DFT results

Within r²SCAN+rVV10, the PdSi(101)/Zn2V2O7(111) interface is found to have a minimum atom–atom distance between film and substrate of 1.68 Å and an interface dipole Δ of -0.556 eV.

the CaHCl(001)/GaAs(110) interface was studied in r²SCAN+rVV10, where its work of separation equals 0.291 J/m^2, its minimum atom–atom distance between film and substrate equals 2.83 Å and its interface dipole Δ equals -0.260 eV.

Within DFT (r2SCAN), orthorhombic GaNbTi2 [Cmcm] is found to have a ρ of 6.55 g/cm³, a formation energy with respect to competing phases of -7 meV atom⁻¹, a cohesive energy per atom of 5.02 eV per atom and a density of states at the Fermi level of 0.78 per eV per atom.

Within HSE06 with r²SCAN's spin-orbit shift, MgI2 on PbBi2Te4 is found to have a calculated band gap Eg of MgI2 of 4.25 eV.

Within DFT (r2SCAN), monoclinic Be2P3SbSn2 [C2] is found to have a ρ of 4.49 g/cm³, a formation energy with respect to competing phases of 52 meV atom⁻¹ and a cohesive energy per atom of 3.54 eV per atom.

Within r²SCAN+rVV10 with HSE06 band edges, a film of Sc2S3(001) on hexagonal MoTe2(0001) is found to have a VBO (Sc2S3 relative to MoTe2) of -0.385 eV and a CBO (Sc2S3 relative to MoTe2) of 0.338 eV.

Within r²SCAN with HSE06 band edges, an Y3Ir gate electrode on a-HfO2 (remark: a learned potential made the glass; doubtful) is found to have a p-SBH of 4.58 eV.

Within r²SCAN+rVV10, the Y2BiO2(101)/Ca2Ge(001) interface, fit 2 (remark: this method failed a lab check: work of separation) is found to have a work of separation of 1.01 J/m^2.